According to LDA on r²SCAN+rVV10 geometries, an isolated slab with 8 metal-atom layers built from bulk P42/nmc ZrO2 in the (100) orientation (indexing cell 3.6 Å × 3.6 Å × 5.2 Å, HF uptake of 3 per 37 Å² per side) (remark: not checked against measurements; it may have no barrier to the lower form; rough, as the bare film leaves this phase; only metastable) has an adsorption energy per HF relative to the bare film (negative if favorable) of -1.910 eV.